Compound, Space group, Functional, Largest atomic moment [μB], Magnetisation [T], Size of the spin polarisation at Fermi level [%]
rhombohedral Hf4N3, R3m, r2SCAN, 0.10, 0.09, 69